We ran optB88-vdW//r2SCAN+rVV10 on the reaction O-H* + MoOCl4 → O-MoCl4(OH)* on TiN(111), with a full layer of O in the places of the next N, and H on one O in three (0.93 nm² cell) (remark: r2SCAN+rVV10 missed its lab check on barriers; includes a rearrangement of the surface) and found that its activation barrier (from the adsorbed state) is 0.56 eV.
We ran LDA on polar orthorhombic (Pca21) HfO2 with Al on 6.25% of the cation sites and compensating vacancies on 1.56% of the O sites, with the dopants filling adjacent cation planes in turn, normal to the polar phase's c axis (stress-free, Hf30Al2O63 cell, single domain, axis 1 the long one and 3 along the polarization as counted from fluorite) (remark: not checked against measurements) and found that its piezoelectric constant d33 is -2.1 pm/V, its piezoelectric constant d31 is -2.5 pm/V, its piezoelectric constant d32 is -1.6 pm/V, its piezoelectric constant d15 is -2.0 pm/V, its piezoelectric constant d24 is 8.4 pm/V and its piezoelectric constant d33,f of a clamped film (along c) is -3.37 pm/V.
We ran a collision-limit estimate on ωB97M-V//PBE0-D3(BJ) with Lindemann falloff on the gas-phase reaction RhCl(CO)2 → RhCl(CO) + CO (remark: not checked against measurements; unsure, as CCSD(T) disagrees; spin-orbit coupling is treated only roughly; the products need a change of spin) and found that its log10 of an upper bound on the rate constant in s⁻¹ (300 °C, in 100 Pa of N2) is -0.7.
When an In atom (bonded to 6 O; 3.78 Å from the defect) at an O vacancy holding one H (charge +1; as H on metal; the missing O was bonded to 3 In; nearest metals In at 2.0 Å, In at 2.2 Å, In at 2.3 Å, Ga at 3.2 Å and Zn at 3.6 Å) in amorphous InGaZnO4 of low density (4.75 g/cm³) is calculated with HSE06 on r2SCAN geometries (remark: such values missed their lab check, which had only other elements; a learned potential made the glass), the quadrupole coupling C_Q of ¹¹⁵In is -255 MHz.